{"formula": "pristine Mo(110)", "case": "reaction [C6H6N]* + Si(OH)(OtBu)3 → OH* + [C6H6N]Si(OtBu)3* (Si(OH)(OtBu)3 = tris(tert-butoxy)(hydroxy)silane) at a full inhibitor layer of aniline (bound by aniline → C6H6N* + ½ H2; 2.6 per nm²), 10 Pa gas pressure, 1.54 nm² cell", "xc": "transition-state theory on rev-vdW-DF2//r2SCAN+rVV10", "remark": "not checked against measurements; with estimated vibrations", "Arrhenius parameter Ea for the rate constant from the adsorbed state at 250 °C [eV]": 2.40, "common logarithm of the forward reaction rate coefficient (per second, from the adsorbed state) at 250 °C": -11.0, "log10(k_rev/s⁻¹) at 250 °C": -1.1, "log10 of the forward rate per site in s⁻¹ at 250 °C, ignoring the reverse reaction": -19.5}
{"formula": "O-terminated TiN(111) with 1 ML O on the sites of the next N layer and H on 1/3 of the O atoms", "case": "inhibitor layer of 3-hexyne (bound by hexyne + H* → C6H11*), in-plane cell area 1.62 nm²", "xc": "r2SCAN+rVV10", "remark": "this method missed its lab check on layers' densities and losses", "areal density at saturation (limit: no sites left, or further molecules bound more than 0.5 eV less strongly than the first) [molecules per nm²]": 3.1}
{"formula": "bare Ru(0001) versus 4H-SiC(0001), with one OH on each top Si atom", "case": "initial uptake of tricarbonyl(2,3-dimethylbutadiene)ruthenium with no inhibitor, at 10 Pa precursor", "xc": "transition-state theory on rev-vdW-DF2//r2SCAN+rVV10 (no better than guessing on published processes)", "remark": "this method missed its lab check on sticking probabilities; first steps on ideal surfaces, not a film's selectivity; this approach missed its lab check on selectivity; uptake on Ru(0001) may be too high; uptake on hydroxylated SiC is rough", "log10(rate on Ru(0001) / rate on hydroxylated SiC) at 150 °C": 26.6, "log10(rate on Ru(0001) / rate on hydroxylated SiC) at 250 °C": 22.9, "log10(rate on Ru(0001) / rate on hydroxylated SiC) at 350 °C": 20.3}
{"formula": "amorphous Si3N4 with 4.3 NH2 and 4.3 NH per nm²", "case": "reaction N-H* + HfCl4 → N-HfCl3* + HCl at a full inhibitor layer of (3-aminopropyl)triethoxysilane (bound by APTES → SiC9H22NO3* + H*; 1.7 per nm²), 1.16 nm² cell, gas at 10 Pa", "xc": "transition-state theory on HSE06-D3(BJ)//r2SCAN+rVV10", "remark": "not checked against measurements; its edge-sharing tetrahedra may be unusually reactive; one patch of a glass that a learned potential made; other bonds change too; the reference layer relaxed to a lower form; the slab has a lower form; with estimated vibrations", "log10(k_rev/s⁻¹) at 250 °C": 9.0, "activation energy from the local Arrhenius slope for gaseous product desorption at 250 °C [eV]": 0.79, "log10(k_des/s⁻¹) of the gaseous product at 250 °C": 8.1}
{"formula": "SiOCH model surface of methylated a-SiO2 (2.8 Si-CH3/nm², 1.4 OH/nm²)", "case": "bis(1-dimethylamino-2-propoxo)copper adsorbed, 10 Pa gas pressure, 1.45 nm² cell", "xc": "transition-state theory on HSE06-D3(BJ)//r2SCAN+rVV10", "remark": "not checked against measurements; one patch of a glass that a learned potential made; the slab may have a lower form", "log10 θeq of the intact molecule at 250 °C, neglecting reactions": -1.1}
{"formula": "Si0.5Ge0.5(100)-(2×1):H (1 H per dimer atom)", "case": "reaction Si-H* + MoF6 → Si-MoF5* + HF, in-plane cell area 1.22 nm²", "xc": "r2SCAN+rVV10", "remark": "not checked against measurements; one random arrangement of the alloy", "ΔE, separated reactants → separated products [eV]": 0.38}
{"formula": "wurtzite CoO(0001) with 5.7 bridging OH per nm² (a model of cobalt's native oxide), carrying the product of MoO2Cl2 → MoO2Cl* + Cl*", "case": "reaction MoO2Cl* + H2 → MoHO2* + HCl, 1.40 nm² cell", "xc": "r2SCAN+rVV10", "remark": "not checked against measurements", "activation energy from the adsorbed state [eV]": 1.34, "TS energy relative to separated reactants [eV]": 1.20, "reaction energy from the separated reactants to the adsorbed products [eV]": 1.09, "ΔE, separated reactants → separated products [eV]": 1.33, "energy cost of desorbing the volatile by-product [eV]": 0.23}
{"formula": "amorphous HfO2 at 6.7 OH·nm⁻² bearing the O-MoH(C5H5)2* species left when Cp2MoH2 reacts with O-H* and gives off H2", "case": "H2 adsorbed, in-plane cell area 1.19 nm²", "xc": "r2SCAN+rVV10", "remark": "one patch of a glass that a learned potential made; the reference surface relaxed to a lower form", "μ_cell(after adsorption) − μ_cell(before adsorption), positive for the positive end outward [e Å]": -0.03, "zero-point energy (ZPE) contribution to the adsorption energy [eV]": 0.07, "entropy of adsorption in the harmonic approximation at 250 °C and 1 bar [J/(mol K)]": -83}
{"formula": "a-MoO3 surface (4.1 OH nm⁻²) representing the native oxide of molybdenum", "case": "reaction Mo(C6H6)2 → Mo(C6H6)* + C6H6, in-plane cell area 1.46 nm²", "xc": "optB88-vdW//r2SCAN+rVV10", "remark": "r2SCAN+rVV10 missed its lab check on barriers; a higher saddle may lie on the way; a lower path may exist; a structure isn't fully relaxed; from a constrained structure, not a true saddle; its electronic state is in doubt; one patch of a glass that a learned potential made; other bonds change too; the path was followed in a higher electronic state", "TS energy relative to separated reactants [eV]": -1.41}
{"formula": "pristine Ru(0001)", "case": "reaction RuO4 → RuO3* + O* at a full inhibitor layer of 1-octanethiol (bound by OctSH → C8H17S* + ½ H2; 5.7 per nm²), in-plane cell area 1.57 nm²", "xc": "r2SCAN+rVV10", "remark": "not checked against measurements; other bonds change too; the inhibitors move aside, over an unknown barrier", "reaction energy from the separated reactants to the adsorbed products [eV]": -3.28}
{"formula": "Co(0001) with 1 ML of H in fcc hollow sites", "case": "MoF6 adsorbed, in-plane cell area 0.84 nm²", "xc": "transition-state theory on optB88-vdW//r2SCAN+rVV10", "remark": "not checked against measurements; another reaction may be faster; crowded by its periodic images; the adsorbed molecule is an ion", "Arrhenius parameter Ea of molecular desorption at 250 °C [eV]": 0.54, "log10 of the rate constant for non-dissociative desorption in s⁻¹ at 150 °C": 7.8, "log10 of the rate constant for non-dissociative desorption in s⁻¹ at 250 °C": 9.1, "log10 of the rate constant for non-dissociative desorption in s⁻¹ at 350 °C": 9.9, "log10 of the rate constant for non-dissociative desorption in s⁻¹ at 450 °C": 10.5}
{"formula": "amorphous Al2O3 surface with an OH density of 7.2 nm⁻²", "case": "reaction O-H* + Ru(C6H6)(chd) → O-Ru(C6H6)(chd·H)* (Ru(C6H6)(chd) = (benzene)(1,3-cyclohexadiene)ruthenium), in-plane cell area 1.11 nm²", "xc": "ωB97M-V//r2SCAN+rVV10", "remark": "not checked against measurements; one patch of a glass that a learned potential made; other bonds change too; the slab has a lower form", "adsorbed-product state energy with respect to the isolated reactants (with annealing of the surface) [eV]": -1.22}